{"formula": "freestanding ZnO thin film with (0001) orientation and 2 cation layers derived from the wurtzite structure (P63mc)", "case": "2×2 slab, F⁻ on the positive side and H⁺ on the negative side, each at a coverage of 2 per 36 Å²", "xc": "r²SCAN+rVV10", "remark": "not checked against measurements", "projection of the mid-slab polar displacement onto its bulk direction, normalized by the bulk magnitude [%]": 100, "absolute in-plane polar displacement of the cations with respect to the anions at mid-film [angstrom]": 0.030, "surface-normal component of the polar displacement at mid-thickness (cations vs. anions, toward the positive face) [angstrom]": 0.625}
{"formula": "hydroxylated monoclinic ZrO2(-111), with 4.5 bridging OH per nm²", "case": "reaction C4H12NSi* + H2 → C4H13NSi + H* at a full inhibitor layer of bis(dimethylamino)dimethylsilane (bound by SiMe2(NMe2)2 + H* → SiC4H12N* + C2H7N; 2.3 per nm²), 1.33 nm² cell", "xc": "r²SCAN+rVV10", "remark": "this method missed its lab check on layers' densities and losses; a higher saddle may lie on the way", "activation energy from the adsorbed state [eV]": 1.84, "apparent activation energy relative to the separated reactants [eV]": 1.71}
{"formula": "the aqueous cleavage of the Ge-H bond of Ge(GeH3)3-H (a cluster model of germanium) by OH⁻", "case": "3 further explicit waters, etchant at 1 mol/L, an alternative to the lowest path found, direct path with no adduct", "xc": "ωB97M-V/C-PCM//B3LYP-D4", "remark": "this method missed its lab check; ωB97M-V's barriers for Ge and SiGe are far above those from measured etch rates", "activation free energy at 25 °C (largest rise from the reactants or any earlier minimum) [kJ/mol]": 135.2}
{"formula": "methylated amorphous SiO₂ as a model for SiOCH, with 2.8 Si–CH₃ nm⁻² and 1.4 OH nm⁻²", "case": "TaCl5 adsorbed on a full inhibitor layer of (dimethylamino)trimethylsilane (bound by SiMe3(NMe2) + H* → SiC3H9* + C2H7N; 0.7 per nm²), 1.45 nm² of surface per supercell", "xc": "r²SCAN+rVV10", "remark": "one patch of a glass that a learned potential made; the slab may have a lower form", "closest Cl···H contact, Cl of the molecule to H of the surface [angstrom]": 2.76, "z-position of the precursor Ta relative to the top heavy atom of the undisturbed layer [angstrom]": -0.5, "net charge of the adsorbed molecule by Bader charge analysis [e]": 0.01}
{"formula": "a-InGaZnO₄ at a low density of 5.24 g/cm³", "case": "Ga atom (neighbours O at 1.87, 1.90, 1.90, 1.94 and 1.98 Å; nearest metal Ga at 2.69 Å; 4.98 Å from the defect) at an O vacancy holding one H (charge 0; as H on metal; the missing O was bonded to 1 In, 1 Ga and 1 Zn; nearest metals Ga at 1.9 Å, Zn at 2.3 Å, In at 2.3 Å, Zn at 2.7 Å and In at 3.2 Å)", "xc": "r²SCAN", "remark": "a learned potential made the glass; it may ionize in a larger cell; this form is never the stable one in HSE06", "s-projected atomic spin population (PAW sphere) [electrons]": 0.004, "α minus β p-electron population in the atom's PAW sphere [electrons]": 0.004, "l = 2 spin population in the atom's PAW augmentation sphere [electrons]": 0.001}
{"formula": "Mo(O)H₂ + O⁺ + 2e⁻ channel in the electron ionization of gas-phase MoO₂H₂", "xc": "r²SCAN-D4//ωB97X-D3(BJ)", "remark": "not checked against measurements", "E_th (thermochemical, 0 K) [eV]": 20.45}
{"formula": "the gas-phase dissociation GeCl2(NH2)2 → GeCl(NH2)2 + Cl", "xc": "PBE0-D3(BJ)//ωB97X-D3(BJ)", "remark": "not checked against measurements", "bond dissociation energy (BDE) at 0 K [eV]": 4.05}
{"formula": "amorphous In₂O₃ with an amorphous HfO₂ overlayer", "case": "O atom (bonded to 2 In at 2.03 to 2.21 Å and 1 Hf at 2.04 Å; 1.0 Å into the amorphous In2O3 from the interface) in a stack", "xc": "HSE", "remark": "one small model of the interface", "q_IAO(O) in the ground state [e]": -0.80}
{"formula": "amorphous phase of In-Ga-Zn-O with 1:2:1 cation stoichiometry", "case": "defect-free, melt-quenched sample 2", "xc": "HSE06 ΔSCF on r²SCAN geometries", "remark": "such values missed their lab check; a learned potential made the glass", "shift in the average binding-energy separation (O 1s minus In 3d) with respect to crystalline In₂O₃ [eV]": 0.04, "change in the site-averaged binding-energy spacing ΔE_B(O 1s − Ga 2p) on going from crystalline β-Ga₂O₃ to the sample [eV]": -0.27, "shift in the average binding-energy separation (O 1s minus Zn 2p) with respect to crystalline ZnO [eV]": -0.32}
{"formula": "HCHO* dissociation to CH₂* + O* on Si-terminated PtSi(011) (cell axes ordered b < a < c)", "xc": "rev-vdW-DF2", "remark": "this method missed its lab check", "forward barrier E_a,fwd, referenced to the adsorbed reactant [eV]": 1.12, "apparent activation energy relative to the gas-phase reactant [eV]": -0.89}
{"formula": "Ni₅Al₃", "sg": "Cmmm, no. 65", "case": "Ni-on-Al antisite (NiAl), the Al 4j position (a < b)", "xc": "RPBE + dilute-defect thermodynamics", "remark": "not checked against measurements", "effective E_f of the defect in stoichiometric material at low T [eV]": 0.94}
{"formula": "gas-phase reaction YCp3(OH2) → YCp3 + H2O", "xc": "PBE0-D3(BJ)", "initial-state Y-O bond length for the ligand that is lost [angstrom]": 2.474, "cumulative Wiberg-Mayer bond order of the leaving ligand to the remaining fragment": 0.28, "relaxed stretching force constant of the bond being broken [N/m]": 53, "net Bader charge on the leaving group in the reactant [e]": 0.01, "electronic dissociation energy to unrelaxed fragments [kJ/mol]": 67}
{"formula": "an interstitial O2 molecule in amorphous In-Ga-Zn oxide (In:Ga:Zn = 4:2:3)", "case": "at a site beside a void where it rests at charge 0 as a triplet O2 molecule, with O bonded to Zn at 2.35 Å, and O bonded to Zn at 2.41 Å", "xc": "r²SCAN", "remark": "a learned potential made the glass; not checked against measurements, and a related check on crystals missed; one site in one model; in a larger cell the conduction band may take its electrons", "(2−/0) transition level below the conduction band [eV]": -0.10, "(2−/−) double acceptor level below the conduction band [eV]": -0.40}
{"formula": "H interstitial near the o-Hf₀.₅Zr₀.₅O₂(100)/a-SiO₂ interface", "case": "2.7 Å from interface 2 in a-SiO₂, bonded to 1 O for q = +1 and to 1 Si + 1 Zr for q = -1", "xc": "HSE", "remark": "one site in one model; one charge is only metastable; its depth differs with its charge; this method missed its lab check; includes rebonding", "offset ΔQ of the potential energy minima in the configuration coordinate diagram, +1/0 [amu^½ Å]": 10.1}
{"formula": "gas-phase reaction Zr(vinyl)4 → ZrH(vinyl)3 + C2H2", "xc": "transition-state theory on r²SCAN-D4//ωB97M-V", "remark": "not checked against measurements; the saddle lies below the separated products", "lg(k∞/s⁻¹) at T = 200 °C": -5.5, "lg(k∞/s⁻¹) at T = 300 °C": -2.2, "lg(k∞/s⁻¹) at T = 400 °C": 0.1}
{"formula": "bare tungsten(110)", "case": "reaction C6H6 → C6H5* + H* (by C-H scission), in-plane cell area 1.13 nm², pressure of the gas 10 Pa", "xc": "transition-state theory on r²SCAN+rVV10", "remark": "this method missed its lab check on sticking probabilities", "Arrhenius activation energy for reaction from the adsorbed state (250 °C) [eV]": 0.79, "log10 of the attempt frequency for reaction from the adsorbed state in s⁻¹ at 250 °C": 13.5, "log10 k_fwd (k_fwd in s⁻¹, adsorbed reactant) at 250 °C": 5.9, "log10 of the reverse rate constant in s⁻¹ at 250 °C": 3.6, "lg of the reactive collision probability at the surface at 250 °C": 0.0}
{"formula": "the reaction Ir(CH3NC(CH3)NCH2)(CO)2* → Ir(CO)2* + CH3NC(CH3)NCH2* on Ir(111)", "xc": "rev-vdW-DF2", "remark": "this method puts whole depositions too far uphill", "energy of reaction with all species adsorbed separately [eV]": -0.12}
{"formula": "electron-impact dissociative attachment of SrH₂ gas forming SrH and H⁻", "xc": "PBE0-D3(BJ)//ωB97X-D3(BJ)", "remark": "not checked against measurements", "E_th (thermochemical, 0 K) [eV]": 1.68}
{"formula": "clean Mo(110) vs. amorphous SiO₂ with 4.1 OH/nm²", "case": "initial uptake of bis(cyclopentadienyl)dihydridomolybdenum after the inhibitor bis(dimethylamino)dimethylsilane (100 Pa; a full layer wherever it stays), at 10 Pa precursor", "xc": "transition-state theory on r²SCAN+rVV10 (no better than guessing on published processes)", "remark": "this method missed its lab check on sticking probabilities; first steps on ideal surfaces, not a film's selectivity; one patch of a glass that a learned potential made; the slab has a lower form; this approach missed its lab check on selectivity; uptake on Mo(110) is rough; uptake on SiO2 is rough", "base-10 logarithm of the uptake rate on Mo(110) relative to SiO₂ at 150 °C": 18.9, "base-10 logarithm of the uptake rate on Mo(110) relative to SiO₂ at 250 °C": 15.2, "base-10 logarithm of the uptake rate on Mo(110) relative to SiO₂ at 350 °C": 12.7}
{"formula": "4H-SiC", "case": "W-for-C substitution (WC), 4H phase, hexagonal carbon site, charge state 0, W displaced on relaxation as in a vacancy-interstitial pair, defect density 1e20 cm^-3", "xc": "HSE06 (partly with r²SCAN force constants) + T-matrix and Boltzmann transport", "remark": "the same calculation in r2SCAN missed its lab check; from a small supercell, whose images affect the defect strongly", "mean phonon-defect scattering rate at 2 THz (force-constant perturbation only) [ns⁻¹]": 0.29, "mean phonon-defect scattering rate at 3 THz (force-constant perturbation only) [ns⁻¹]": 1.5, "mean phonon-defect scattering rate at 4 THz (force-constant perturbation only) [ns⁻¹]": 5.4, "mean phonon-defect scattering rate at 6 THz (force-constant perturbation only) [ns⁻¹]": 56, "mean phonon-defect scattering rate at 8 THz (force-constant perturbation only) [ns⁻¹]": 200, "mean phonon-defect scattering rate at 12 THz (force-constant perturbation only) [ns⁻¹]": 160}
{"formula": "clean (111) surface of copper", "case": "O atom (bonded to 3 Cu of the surface) of reacted HO2 (split into OH (on Cu) and O (on Cu)), at a coverage of 1.14/nm²", "xc": "PBEsol ΔSCF on r²SCAN+rVV10 geometries", "remark": "other products may be lower", "BE(O 1s) relative to the Fermi edge with single-line experimental calibration [eV]": 528.99}
{"formula": "B2H6 adsorbed on fluorinated monoclinic HfO2(001), with 7.6 bridging F per nm²", "case": "coverage 0.95 per nm², intact", "xc": "r²SCAN+rVV10", "remark": "not checked against measurements; one of several forms of this termination; the surface is metastable, as it has a lower form; at best metastable, as a reacted form is lower in r2SCAN+rVV10", "E_ads (negative for stable adsorption) [eV]": -0.55}
{"formula": "α-Al2O3", "sg": "R-3c", "case": "N on O's site next to interstitial H, charge 0, C1 symmetry, atom: the defect's N, with 1 H and 4 Al as neighbours", "xc": "r²SCAN", "Einstein frequency along the stiffest axis (all other atoms fixed) [1/cm]": 981, "single-atom vibrational frequency along the axis of intermediate stiffness with all other atoms frozen [1/cm]": 768, "Einstein-oscillator wavenumber ν̃_E for one atom vibrating along its axis of smallest force constant in an otherwise rigid lattice [1/cm]": 627}
{"formula": "the gas-phase dissociation HfCpCl3⁻ → HfCpCl2 + Cl⁻", "xc": "ωB97M-V//ωB97X-D3(BJ)", "remark": "not checked against measurements", "D(0 K) [eV]": 2.18}
{"formula": "indium zinc oxide (amorphous, 1 In per 5 Zn)", "case": "O atom (bonded to 4 Zn; 2.74 Å from the defect) at interstitial H (charge -1; as a hydroxyl; nearest metals Zn at 2.3 Å, Zn at 2.3 Å, Zn at 2.6 Å, Zn at 2.7 Å and Zn at 2.9 Å)", "xc": "HSE06 on r²SCAN geometries", "remark": "such values missed their lab check; a learned potential made the glass; it may ionize in a larger cell; metals trap two of the electrons, and in HSE06 such forms are almost never as stable as charge +1", "NQCC C_Q for ¹⁷O [MHz]": -2.45}
{"formula": "Al₂O₃/GaN(0001)", "case": "Al atom (bonded to 3 O at 1.68 to 1.73 Å; 2.0 Å from the defect's centre; 4.6 Å into the amorphous Al2O3 from the interface at the Ga face (0001) of GaN) at an O vacancy (charge +2; 4.8 Å into the amorphous Al2O3 from the interface at the Ga face (0001) of GaN) in a stack", "xc": "PBEsol ΔSCF on HSE06 geometries", "remark": "atoms' shifts narrowly missed their lab check; one small model of the interface; the glass has partly ordered; includes a wider rearrangement of the stack; a final state kept from drawing electrons into an empty level; the frozen core made Al's shifts 12% off in test molecules; not converged with the cell's size", "Al 2p core-level shift relative to the same atom in the defect-free structure [eV]": 1.69, "initial-state term of ΔE_B(Al 2p) relative to the same atom in the defect-free model [eV]": 1.73}
{"formula": "amorphous In-Ga-Zn oxide (In:Ga:Zn = 10:1:1)", "case": "In atom (bonded to 6 O; 3.76 Å from the defect) at interstitial H (charge -1; as H on metal; nearest metals In at 1.9 Å, In at 2.2 Å, In at 2.5 Å, In at 3.4 Å and In at 3.6 Å)", "xc": "HSE06 on r²SCAN geometries", "remark": "such values missed their lab check, which had only other elements; a learned potential made the glass; usually not the lowest form at this charge; includes a lasting rearrangement of the glass", "quadrupole coupling constant C_Q of ¹¹⁵In [MHz]": -152}
{"formula": "the reaction Mo(CH3NCH2)* → Mo* + CH3NCH2* on Mo(110)", "xc": "optB88-vdW//rev-vdW-DF2", "remark": "this method puts whole depositions too far uphill", "energy of reaction with all species adsorbed separately [eV]": -0.18}
{"formula": "BaTiO₃ perovskite", "case": "(001) film clamped to the lattice of SrMoO3, space group Cm, pseudocubic axes a ≤ b", "xc": "r²SCAN+rVV10", "remark": "not checked against measurements", "average polar displacement of Ti along a [angstrom]": 0.059, "polar displacement parallel to b averaged over titanium sites [angstrom]": 0.059, "mean polar off-centring of titanium along the c axis [angstrom]": 0.162}
{"formula": "Al7BN8", "sg": "Cm", "case": "P on Al's site, an ordered alloy, on the 4b site with 4 N neighbours at a mean 1.88 Å", "xc": "r²SCAN", "remark": "this charge state isn't settled", "QTAIM charge of the P atom with the defect in the +2 charge state [e]": 3.55, "QTAIM charge of the P atom with the defect in the 0 charge state [e]": 2.00, "QTAIM charge of the P atom with the defect in the -2 charge state [e]": 0.50}
{"formula": "W/Ta₃SiN₂/W sandwich with bcc (110) leads and ~10 Å of melt-quenched Ta₃SiN₂", "case": "minimum-energy sample out of 3 small ones, bottom layer first, close-packed directions ∥", "xc": "r²SCAN", "remark": "a learned potential made the glass", "average net charge of the interlayer's tantalum atoms from Bader partitioning [e]": 1.23, "average net charge of the interlayer's silicon atoms from Bader partitioning [e]": -0.45, "average net charge of the interlayer's nitrogen atoms from Bader partitioning [e]": -1.75}
{"formula": "bare, unpassivated (100) MgO", "case": "N atom (bonded to 2 C and Hf, and to Mg of the surface; N-C 1.46 Å, N-Hf 2.15 Å, N-surface Mg 2.29 Å; one of 2 alike) of intact adsorbed Hf(NMe2)4, at a coverage of 0.71/nm²", "xc": "HSE06 ΔSCF on r²SCAN+rVV10 geometries", "remark": "its lab check passed, but had no case like this", "N 1s core-level binding energy (CLBE, from the surface's pre-adsorption vacuum level, aligned to one measured peak) [eV]": 402.40}